According to r2SCAN+rVV10, a film of hexagonal NbN(10-10) on NdAlO3(11-20) (remark: this method failed a lab check: work of separation) has a work of separation of 1.14 J/m². According to r2SCAN+rVV10 with HSE06 band edges, the Ar(100)/Bi2TeO6(010) interface has a valence offset (film less substrate) of -3.03 eV and a conduction offset (film less substrate) of 4.41 eV. At the r2SCAN+U level, Ti2FeO5F in I41md, #109 shows a volume of 11.7 Å³ per atom. According to r2SCAN+rVV10, Fe(110) deposited on ZnWO4(010) has a spacing of 1.72 Å. At the r2SCAN+rVV10 level, a film of VN(100) on Cu(100), coincidence cell 2 shows a work of separation of 1.78 J/m², a shortest distance across of 2.05 Å and a contact potential of -0.761 eV. At the dielectric-dependent PBE0 level, a-Al0.7Ti0.3ON0.43 on top of GaN (remark: a learned potential made the glass) shows a computed insulator gap of 4.45 eV. According to an estimate of the branch point (r2SCAN), InZn2Mg2NS4 in Pca21, #29 has a height of the branch point above the valence-band top of 1.71 eV. According to DFT (r2SCAN), Hf2ScBiO8 in P2, #3 has a density of 8.24 g/cm³. At the r2SCAN+rVV10 with HSE06 band edges level, the GaSb(110)/cubic GeTe(100) interface, coincidence cell 2 shows a valence offset (film less substrate) of -0.0661 eV and a conduction offset (film less substrate) of 0.267 eV. According to r2SCAN+rVV10, a film of hexagonal GaN(11-20) on Sr2Sn(100) has a work of separation of 1.18 J/m², a shortest distance across of 2.40 Å and an interface dipole of 2.09 eV. At the DFT (r2SCAN) level, Be2PtIr in Fm-3m, #225 shows a magnetic moment of 0.00 μB per atom. At the DFT (r2SCAN) level, Ga on BeTe(110) shows an interface energy of 0.553 J/m². At the DD-r2SCANH with spin-orbit coupling level, Y2O4 in P3121, #152 shows an excess of the least direct gap over the band gap by DD-r2SCANH of 0.18 eV. According to r2SCAN+rVV10 with HSE06 band edges, Fd-3m ZnGa2O4(100) on F-43m SiC(100), fit 2 has a valence offset (film less substrate) of -2.38 eV and a conduction offset (film less substrate) of -0.184 eV. At the r2SCAN+rVV10 with HSE06 band edges level, Pm-3m FeCo(110) on Fm-3m CdF2(110) (remark: this method failed a lab check: a barrier's change between two metals on one substrate) shows an electron barrier of 0.348 eV and a hole barrier of 4.88 eV. At the r2SCAN+rVV10 level, F-43m BN(110) on P4/nmm WO3(001) shows a work of separation of 0.522 J/m², a shortest distance across of 1.58 Å and an interface dipole of 0.584 eV. According to r2SCAN+rVV10, a film of Mg2Ge(111) on CaO2(001) has a work of separation of 4.60 J/m², a shortest distance across of 1.83 Å and an interface dipole of 0.469 eV. According to r2SCAN with HSE06 band edges, PtGe2 on InGaAs2(001) (remark: this method failed a lab check: a barrier's change between two contacts on one III–V crystal; this method failed a lab check: a barrier's change between two nitrides or other such compounds on Si or Ge) has an electron barrier of -0.0344 eV and a hole barrier of 0.553 eV. According to r2SCAN+rVV10, a film of NaBr(110) on AgGaSe2(101) has a work of separation of 0.325 J/m², a shortest distance across of 2.78 Å and an interface dipole of -0.633 eV. According to DFT (r2SCAN), Zr3SiB5 in P-62m, #189 (partner: Mg(0001)) has a work of adhesion to Mg(0001) by r2SCAN of 2.52 J/m². At the r2SCAN with hybrid band edges level, a-LaO1.09N0.27 on top of GaN (remark: a learned potential made the glass; this method failed a lab check: barrier for electrons) shows an electron barrier of 0.780 eV. According to r2SCAN+rVV10, a film of Ru(10-11) on CdF2(110) has a shortest distance across of 2.16 Å and an interface dipole of 0.768 eV. According to r2SCAN+rVV10 with HSE06 band edges, HfS2 on TeO2 has an electron barrier from the lower sheet into the upper of -1.94 eV. At the r2SCAN+rVV10 level, a film of TiSi(001) on SrS(100), coincidence cell 2 (remark: this method failed a lab check: work of separation) shows a work of separation of 0.688 J/m².